Computed values

Calculations on monoclinic Cd2Zn3S5 (100) [C2, #5] (film 8.8 angstroms in thickness) with r²SCAN yield an electron affinity of 4.20 eV.